Computed values

aqueous [Ir(C3H2O4)(H2O)4]⁺ ion, octahedral, singlet, ligand bound by 2 carboxyl O; ligand, in any protonation state: malonate; B3LYP-D4/C-PCM with no outer waters; Ir–O_carboxyl bond distance 2.011 Å; distance from Ir to the nearest coordinated water oxygen 2.066 Å; longest Ir–O(H2O) bond 2.098 Å